Calculated properties

amorphous InGaZnO4 (cooled at 3 K/ps), Zn atom (bonded to 4 O at 1.91 to 2.00 Å), defect-free, quenched sample 4 by r2SCAN with semicore states (remark: such values missed their lab check; a learned potential made the glass; the sign means little, as η is near 1) -> C_Q(⁶⁷Zn) -17.0 MHz
amorphous oxide of In and Zn in the atomic ratio 1:3, Zn atom (bonded to 4 O; 3.81 Å from the defect) at an O vacancy holding one H (charge +1; as H on metal; the missing O was bonded to 1 In and 3 Zn; nearest metals Zn at 1.9 Å, In at 2.1 Å, Zn at 2.3 Å, Zn at 2.8 Å and Zn at 3.2 Å) by HSE06 on r2SCAN geometries (remark: such values missed their lab check; a learned potential made the glass) -> C_Q(⁶⁷Zn) 51.2 MHz
amorphous indium gallium zinc oxide with an atomic ratio of In:Ga:Zn = 1:1:2, Zn atom (bonded to 4 O; 3.90 Å from the defect) at an O vacancy holding two H (charge +2; as one H on metal and a hydroxyl; the missing O was bonded to 1 In, 1 Ga and 2 Zn; nearest metals In at 2.0 Å, Zn at 2.2 Å, Zn at 2.4 Å, Ga at 2.6 Å and Zn at 3.5 Å) by DFT (r2SCAN) (remark: such values missed their lab check; a learned potential made the glass; includes a lasting rearrangement of the glass) -> C_Q(⁶⁷Zn) 11.1 MHz, asymmetry parameter η of the electric field gradient tensor 0.88
amorphous indium gallium zinc oxide with an atomic ratio of In:Ga:Zn = 1:3:2, Zn atom (bonded to 4 O at 1.97 to 2.04 Å), no defects, quench #7 by HSE06 on r2SCAN geometries (remark: such values missed their lab check; a learned potential made the glass) -> C_Q(⁶⁷Zn) 39.8 MHz
amorphous indium gallium zinc oxide with an atomic ratio of In:Ga:Zn = 1:3:6, Zn atom (bonded to 5 O; to 4 O without the defect; 3.70 Å from the defect) at an O vacancy (charge 0; the missing O was bonded to 1 Ga and 3 Zn; nearest metals Ga at 1.6 Å, Zn at 1.6 Å, Zn at 1.9 Å, Zn at 2.5 Å and Zn at 3.3 Å) by LAK on r2SCAN geometries (remark: such values missed their lab check; a learned potential made the glass) -> C_Q(⁶⁷Zn) -18.8 MHz